1. ZrCu₄Al₈ [C2/m], Zn incorporated on the Al sublattice (Zn_{Al}) (12-fold site), sublattice concentration 1/16: r2SCAN density of states within about 0.4 eV of the Fermi energy 0.286 states/eV per atom
2. Nb₄Pt₅Ge₅ [C2], neutral Pt vacancy defect (Vac_{Pt}) (8-fold site), 28-atom supercell: HSE06 calculated largest energy gap near the Fermi level 0.936 eV, calculated highest occupied to lowest unoccupied eigenvalue gap 0.936 eV
3. TiVO4 [C2/m], (001) surface, 6.2 Å film: PBEsol+SOC magnetic moment per atom 0.16 μB/atom
4. Ti₂TaNbC₂ [P3m1]: PBEsol density of states within about 0.4 eV of the Fermi energy 0.732 states/eV per atom
5. HgZnS₂ [Pmc2₁], Cd incorporated on the Hg sublattice (Cd_{Hg}), Cd doping level: 25%: HSE06 calculated largest energy gap near the Fermi level 1.800 eV, calculated highest occupied to lowest unoccupied eigenvalue gap 1.800 eV
6. InAlTe3 [P21/c]: PBEsol+D3(BJ) (remark: doubtful: it includes the strain energy of another functional's geometry) formation energy per atom -0.21 eV atom⁻¹
7. Hf₂Zr₂S₅Se₃ [P3m1], neutral native S interstitial (Sᵢ), 36-atom simulation cell, with respect to the elemental phases: SevenNet-l3i5+D3(BJ) (machine-learned potential) formation enthalpy 1.02 eV
8. AuPd₂InSn₂, (101̄0)-oriented film, film thickness ~12 Å, plane indexed on the ordered lattice: rev-vdW-DF2 work function φ 4.51 eV
9. MgCo₄Sn₆ [I4̄2m]: LDA (remark: doubtful: it includes the strain energy of another functional's geometry) formation energy per atom -0.15 eV atom⁻¹
10. Ba₇Al₁₀ [R3̄m]: SG4 density of states within about 0.4 eV of the Fermi energy 0.505 states/eV per atom
11. rock-salt scandium monoselenide [Fm3̄m], La incorporated on the Sc sublattice (La_{Sc}), sublattice concentration 1/16: r2SCAN+rVV10 density of states within about 0.4 eV of the Fermi energy 0.636 states/eV per atom
12. MgBe₂Zn₂S₅ [R3m]: r2SCAN+D3(BJ) (remark: doubtful: it includes the strain energy of another functional's geometry) formation energy per atom -1.19 eV atom⁻¹
13. Li₂NiO₆I [R3]: PBEsol density of states within about 0.4 eV of the Fermi energy 0.291 states/eV per atom, spin polarisation of the electronic states near the Fermi level 58.11 %, maximum atom-resolved spin moment 0.678 Bohr magnetons
14. Ru₆Pt [R3̄m]: r2SCAN a 2.688 angstrom, unit-cell parameter c 46.31 angstrom, theoretical density 13.78 g cm⁻³, mean nearest-neighbour (NN) spacing 2.646 angstrom, smallest interatomic separation 2.620 angstrom
15. CoPtZn₂ [Fm3̄m], (110) facet, 8.3 Å thick: r2SCAN surface energy per unit area 1.06 J/m^2
16. SnGe9Si6 [R3m], neutral Si vacancy (site 1 of 6), 48-atom cell, from the pure elements: HSE06 (remark: doubtful: it includes the strain energy of another functional's geometry) formation enthalpy 3.25 eV
17. CaPdRuGe₂ [I4̄m2], neutral Ca vacancy defect (Vac_{Ca}), 25-atom simulation cell, with respect to the elemental phases: r2SCAN+SOC (remark: doubtful: it includes the strain energy of another functional's geometry) formation enthalpy 3.28 eV
18. CrB-type vanadium monoboride, (100) facet, 7.5 Å thick: r2SCAN calculated band gap Eg 0.00 eV [lab value: bulk VB (Cmcm): band gap 0 eV (metallic, no gap)]
19. LaGa₃Al₄O₁₂ [Cm]: HSE06 formation energy per atom -2.62 eV atom⁻¹
20. Mg₂Pb₂Se₃Te [P1]: PBEsol (remark: doubtful: it relaxed to a cell whose proportions differ from the given one's by over 8%) lowest zone-center optical phonon frequency (negative if imaginary) 48.18 cm^-1
21. barium aluminum tantalate [Fm3̄m], neutral Ta on the Al site (Ta_{Al}), 40-atom simulation cell, with respect to the elemental phases: PBEsol formation enthalpy 2.14 eV
22. LaFeAl₂O₆ [R3], neutral Fe on the Al site (Fe_{Al}) (site 2 of 2), 40-atom supercell: TASK (remark: not the ground state) M_tot per cell 25 Bohr magnetons, maximum atom-resolved spin moment 4.199 Bohr magnetons
23. Mg2Cd2HgSSe4 [Pm]: HSE06 energy at which optical absorption first reaches 10 per micrometre 2.816 eV, spectral reflectance at 589 nm 20.94 %, 589 nm refractive index 2.672, k (589 nm) 0.186, 193 nm refractive index 2.455, k (193 nm) 1.542
24. Ba3AlO5 [I4/mcm], Cd substituting for Al, 1 in 8: r2SCAN density of states within about 0.4 eV of the Fermi energy 0.840 states/eV per atom
25. HgBa₂CuO₄ [P4/mmm], neutral Hg vacancy defect (Vac_{Hg}), 32-atom simulation cell, with respect to the elemental phases: PBEsol formation enthalpy 1.48 eV
26. Cr₂PtRh₅ [P4/mmm], long dopant–dopant distance: PBEsol density of states within about 0.4 eV of the Fermi energy 0.971 states/eV per atom, spin polarisation of the electronic states near the Fermi level 38.36 %, M_tot per cell 5.762 Bohr magnetons, maximum atom-resolved spin moment 1.900 Bohr magnetons, pair interaction energy E_int (negative values indicate attraction) 0.017 eV
27. Pd4Ag5 [I4/mmm], (001) surface, 7.9 Å film: HSE12s (remark: doubtful) density of states within about 0.2 eV of the Fermi energy 0.263 states/eV per atom
28. MgZrTiO₅ [Cmc2₁], N incorporated on the O sublattice (N_{O}) (site 5 of 5), N doping level: 3.33%: HSE06 M_tot per cell 1 Bohr magnetons, maximum atom-resolved spin moment 0.663 Bohr magnetons
29. Ga₃AlP₃As [Pm]: HSE06 (remark: doubtful: it includes the strain energy of another functional's geometry) formation energy per atom -0.54 eV atom⁻¹
30. LaAlGe [P63/mmc], Zr substituting for La (site 1 of 2), 1 in 12: HSE06 density of states within about 0.4 eV of the Fermi energy 0.314 states/eV per atom
31. TiCoAl [Cmcm]: EAM (force field) (remark: doubtful: it relaxed to a cell whose proportions differ from the given one's by over 8%) bulk modulus K 124 GPa
32. AuCu2Zn [Pmmm], (110) surface, 4.4 Å film: r2SCAN (remark: doubtful) work function φ 4.69 eV